First-principles data

Task: estimate the r2SCAN+U result for NpCoSr2O6 (P21/c).
Answer: calculated electronic band gap 2.23 eV

Q: What does r2SCAN+rVV10 give for Bi4Sc3Ca2 (P21/c)?
A: The calculated electronic band gap is 0.00 eV.